First-principles data

1. Ga3AlN2P2 in Cm, +0.75% uniaxial strain along [010]: AM05 volume 15.4 Å³/atom
2. YFCl₂ in P6₃/mmc, no. 194: LDA lowest optical phonon at the zone centre (negative if imaginary) 28.76 cm⁻¹